The band of the Mo-Cl stretch of Cl bonded to Mo (mixed with the skeletal bend at Mo bonded to Cl, two O and Si; one mode per cell) at the reacting site after the step Si-H* + MoO2Cl2 → Si-MoO2Cl* + HCl on Si0.5Ge0.5(100)-(2×1):H (one H bonded to each dimer atom) (slab model with a cell area of 1.2 nm²) was studied in GGA-PBEsol (remark: not checked against measurements; one random arrangement of the alloy; the product may have lower forms; rough, from few k-points), where its in-plane IR intensity per cell (x + y) equals 80 km/mol. Within r²SCAN+rVV10, a wurtzite Al0.67Sc0.33N(0001) capacitor with Ti-terminated TiB2(0001) electrodes under short-circuit boundary conditions (8 cation planes thick, ordered alloy with zigzag chains of the rarer cation, AlB2-type TiB2 strained to fit the film, abrupt single-domain model, at the interface that the polarization points away from) (remark: not checked against measurements; the electrode is strained by up to 6.8%) is found to have an interface distance d from the film's terminal cations to the electrode's first atomic layer of 2.46 Å, an interface-plane rumpling on the electrode side of 0.08 Å, an areal charge density σ of the nearer electrode half from Bader analysis of 6.03 e/nm², a mean N Bader charge (outermost N sites of the film) of -2.18 e and a furthest extent of the film's nitrogen beyond its last cation layer towards the electrode of 0.85 Å. Within transition-state theory on optB88-vdW//r²SCAN+rVV10, the reaction [C2H3O2]* + MoO2Cl2 → Cl* + [C2H3O2]MoO2Cl at a full inhibitor layer of acetic acid (bound by AcOH + OH* → C2H3O2* + H2O; 0.7 per nm²) on amorphous SiO2 with a methylated surface, used as a model of SiOCH, having 2.8 Si-CH3 and 1.4 OH per square nanometer (1.45 nm² surface unit cell, gas-phase pressure of 10 Pa) (remark: not checked against measurements; an unconfirmed saddle; one patch of a glass that a learned potential made; the slab may have a lower form; with estimated vibrations) is found to have a log10 of the forward rate constant from the adsorbed state (s⁻¹) at 400 °C of 2.9. A surface O atom (bonded to H, and to O of the adsorbate; donating an H bond to O; 1.4 Å above the adsorbate-free surface's top heavy atom) beside reacted atomic O (turned into HO2 (with OH from the slab, on Mg)) on hydroxylated MgO(111), with 13.1 bridging OH per nm² (coverage 1.09 per nm²) was studied in PBEsol ΔSCF on r²SCAN+rVV10 geometries (remark: other products may be lower; less sure, as electrons probably drifted into a level that the hole pulls down), where its O 1s BE (vs. E_vac of the adsorbate-free surface, one-point calibration to experiment) equals 536.13 eV and its O 1s CLS relative to the substrate component equals 3.77 eV. splitting of SiF3–CH3 (a cluster mimicking low-k organosilica) at the Si–C bond by HF2⁻ under aqueous conditions (1 further explicit water, etchant at 1 mol/L, an alternative to the lowest path found, associative path) was studied in LC-ωPBE-D3(BJ)/SMD//B3LYP-D4 (remark: this method missed its lab check; with so few waters the separated reactants lie too high, so the etchant seems too reactive), where its Gibbs energy of activation at 25 °C taken as the largest increase from the reactants or any preceding minimum equals 133.1 kJ mol⁻¹. gaseous LaCl2(SH)⁺ (doublet, cation of: dichloro(sulfanyl)lanthanum) was studied in ωB97X-D3(BJ), where its most positive spin population of an individual chlorine atom from Hirshfeld analysis equals 0.19 and its Hirshfeld spin population on the sulfanyl ligand equals 0.80. Within ωB97M-V//ωB97X-D3(BJ), the gas-phase dissociative electron attachment e⁻ + MgCl(SMe) → Mg(SMe) + Cl⁻ (remark: not checked against measurements) is found to have a 0 K thermochemical threshold energy of 1.25 eV. Within RPBE ΔSCF on r²SCAN+rVV10 geometries, a Cl atom (bonded to 3 Ir of the surface) of reacted BCl3 (split into BCl2 (on Ir) and Cl (on Ir)) on adsorbate-free Ir(111) (adsorption density 0.98 nm⁻²) (remark: its lab check passed, but had no case like this; other products may be lower) is found to have a Cl 2p3/2 core-level binding energy relative to EF (calibrated against one experimental peak) of 198.83 eV. Interstitial carbon (C_i) in β-trisilicon tetranitride in P63/m (net magnetization 0 μB (q = +2), 1 μB (q = +1)) was studied in HISS (remark: this method missed its lab check), where its (+/2+) level relative to the valence band maximum equals 1.22 eV and its (+/2+) level's depth below the conduction band minimum equals 5.41 eV. Within r²SCAN, interstitial H next to interstitial H in alpha-Al2O3 in R-3c (charge 0, Ci symmetry, atom: one of the defect's two H, with 1 H as neighbours) is found to have a highest single-atom vibrational wavenumber with all other atoms frozen of 3443 cm^-1, a ν̃_E (intermediate-stiffness axis, all other atoms fixed) of 1231 cm^-1 and a ν̃_E (softest axis, all other atoms fixed) of 792 cm^-1. Within r²SCAN ΔSCF on r²SCAN+rVV10 geometries, a C atom (in C5CrO5; bonded to O and Cr; one of 2 alike) of reacted Cr(CO)6 (split into C5CrO5 (on Al and Ru) and CO (on Al and Ru)) on clean (110) surface of RuAl (adsorption density 1.00 nm⁻²) (remark: its lab check passed, but had no case like this; other products may be lower) is found to have a C 1s core-level binding energy relative to EF (calibrated against one experimental peak) of 285.59 eV. Within HSE06 + one-dimensional multiphonon theory, the nitrogen-hydrogen pair (N_i–H_i) in monoclinic hafnium dioxide in P21/c (total magnetization (μB): 1 for q = -1, 0 for q = -2, metastable minimum for q = -2) (remark: one charge is never the lowest (negative U); the same atoms are lower as another defect; the host also self-traps holes; from an extrapolated curve; other routes probably dominate; near or past the s-wave limit, so it only shows fast capture; depends on where the coupling is taken; such values missed their lab check badly, and real capture can be far faster) is found to have a direct nonradiative multiphonon hole capture cross section at T = 300 K, initial charge state -2 of 7e-17 cm², a direct nonradiative multiphonon hole capture cross section at T = 150 K, initial charge state -2 of 2e-17 cm², a direct nonradiative multiphonon hole capture cross section at T = 450 K, initial charge state -2 of 2.6e-16 cm², a hole trapping coefficient at 300 K via direct multiphonon emission, trap charge state -2 prior to capture of 4.7e-10 cm³/s and an apparent activation energy Eσ for hole capture at charge -2, from the cross-section near 300 K of 0.07 eV. the molecular O2 interstitial defect in amorphous GaZnO (Ga/Zn = 1/1) (site beside a cavity, triplet O2 when q = 0, metal-bonded through only one O, O–Zn bond length 2.39 Å) was studied in DD-PBE0 (remark: a learned potential made the glass; not checked against measurements, and a related check on crystals missed; one site in one model), where its effective correlation energy U equals 0.69 eV. F⁻ attack on a SiF3-OSi(OH)F2 cluster representing SiO2 with Si–O bond rupture in aqueous medium (3 extra explicit H2O, [etchant] = 1 M, associative pathway) was studied in ωB97M-V/SMD//B3LYP-D4 (remark: this method missed its lab check; in ωB97M-V/SMD it lies below a neighboring minimum, so is no barrier from that side), where its Gibbs free energy change at 25 °C from the isolated reactants to the third transition state (transfer of hydrogen) equals -20.1 kJ mol⁻¹. An Al atom (bonded to 3 N, and to O of the surface) of intact adsorbed Al(NMe2)3 on Ru(0001)-(2×2) with 0.25 ML of O in hcp sites (adsorption density 0.99 nm⁻²) was studied in RPBE ΔSCF on r²SCAN+rVV10 geometries (remark: not checked against measurements), where its core-level Al 2p3/2 binding-energy shift (relative to Al bonded to 3 N in gaseous Al(NMe2)3, after adding the adsorbate-free surface's work function) equals -0.47 eV. A magnesium atom occupying a hafnium lattice site (Mg_Hf) in monoclinic hafnium zirconate (HfZrO4) in Pc (total magnetization (μB): 1 for q = +1, 0 for q = 0, metastable minimum for q = 0) was studied in DD-r²SCAN (remark: the same atoms are lower as another defect; from an extrapolated curve; such barriers missed their lab check, and real ones can be far lower), where its nonradiative electron capture barrier in the Marcus approximation, charge state +1 before capture equals 2.22 eV.